With GGA-PBEsol, we obtain for Co2AgTa in P4/mmm a G_VRH of 77.29 GPa, a polycrystalline Young's modulus (Hill) of 205.1 GPa, an elastic stiffness coefficient c11 of 291.3 GPa, an elastic stiffness coefficient c12 of 207.1 GPa, an elastic stiffness coefficient c13 of 141.3 GPa and an elastic stiffness coefficient c33 of 244.5 GPa.
With r2SCAN+SOC, we obtain for RuPtRhAl3 in Amm2 an enthalpy of formation of -0.77 eV per atom.
With r2SCAN+D3(BJ)-ATM, we obtain for K2RbIrH6 in Fm-3m an average high-frequency dielectric constant of 3.176, a n∞ (orientational average) of 1.782 and a ne − no of 0.000.
With revTPSS, we obtain for Mg2CdZnO4 in R-3m (remark: doubtful) a directionally averaged hole effective mass (harmonic mean) of 1.056 m_0.